Calculated properties

CHC* → C2* + H* on Ru(10-11); r²SCAN+rVV10//rev-vdW-DF2 (remark: not checked against measurements); ΔrE for separately adsorbed species: 0.31 eV